amorphous SiO2 surface with 4.1 OH groups per nm², band of the O-H stretch of hydrogen-bonded OH bonded to Si (the lower in wavenumber of 2 such; one mode per cell) at the reacting site before the step O-H* + SiMe3(NMe2) → O-SiMe2(NMe2)* + CH4, cell area 1.5 nm² by rev-vdW-DF2 (remark: one small patch, and a learned potential made the glass) => average bond length for the stretching mode 0.992 angstrom
H/Si(110) (H-capped everywhere but the reacting site), band of the Si-H stretch of SiH bonded to two Cl and Ge (one mode per cell) at the reacting site after the step SiH2Cl2(g) → SiHCl2* + H* (at two bonded surface atoms (bare Ge and bare Ge)), cell area 1.3 nm² by rev-vdW-DF2 (remark: the product may have lower forms) => average bond length for the stretching mode 1.487 angstrom